DFT results

When the reaction MoCl5 → MoCl4* + Cl* at a full inhibitor layer of tris(dimethylamino)(methyl)silane (bound by SiMe(NMe2)3 → SiC5H15N2* + C2H6N*; 1.3 per nm²), less one molecule per cell, on bare Mo(110) (1.54 nm² cell, gas at 10 Pa) is calculated with transition-state theory on r2SCAN+rVV10 (remark: not checked against measurements; an upper limit; with estimated vibrations), the log10 of the reaction probability per surface collision at 400 °C is 0.0.

When the reaction Ru(tmm)(CO)3 → Ru(tmm)(CO)2* + CO (Ru(tmm)(CO)3 = tricarbonyl(trimethylenemethane)ruthenium) at a full inhibitor layer of 3-hexyne (bound by hexyne + H* → C6H11*; 2.7 per nm²) on a-TiO$_{2}$ with an OH site density of 4.1 sites/nm² (supercell area 1.46 nm², p$_{gas}$ = 10 Pa) is calculated with transition-state theory on optB88-vdW//r2SCAN+rVV10 (remark: not checked against measurements; no saddle was found; one patch of a glass that a learned potential made; the products lie above the transition state; with estimated vibrations), the log10 of the reaction probability per surface collision at 250 °C is -21.6.

When the gas-phase reaction Ru(chd)(CO)2 + cyclo[NHSiH2NHSiH2] → RuH(cyclo[NSiH2NHSiH2])(chd)(CO)2 (second reactant: a molecular model of a silazane ring of two Si; surface modeled: silicon nitride; chd: 1,3-cyclohexadiene) is calculated with transition-state theory with Eckart tunneling on ωB97M-V//ωB97X-D3(BJ) (remark: not checked against measurements; the pair has a much lower bound form, so the molecule may stay on the site instead; a structure keeps a stray imaginary mode), the log10 of the ratio of reaction rate to collision rate at 100 °C in the high-pressure limit is -14.5, the log10 of the ratio of reaction rate to collision rate at 200 °C in the high-pressure limit is -12.8, the log10 of the ratio of reaction rate to collision rate at 300 °C in the high-pressure limit is -11.6 and the log10 of the ratio of reaction rate to collision rate at 400 °C in the high-pressure limit is -10.8.

When the gas-phase reaction Hf(CH3O)(MeCp)2(CH3) + B(OH)(OSiH3)2 → Hf(OB(OSiH3)2)(MeCp)2(CH3) + CH3OH (second reactant: a molecular model of boron's hydroxyl; surface modeled: silica) is calculated with transition-state theory with Eckart tunneling on ωB97M-V//ωB97X-D3(BJ) (remark: not checked against measurements; overstated, as the saddle lies below the reactants), the log10 of the ratio of reaction rate to collision rate at 100 °C in the high-pressure limit is -7.1, the log10 of the ratio of reaction rate to collision rate at 200 °C in the high-pressure limit is -7.3, the log10 of the ratio of reaction rate to collision rate at 300 °C in the high-pressure limit is -7.5 and the log10 of the ratio of reaction rate to collision rate at 400 °C in the high-pressure limit is -7.5.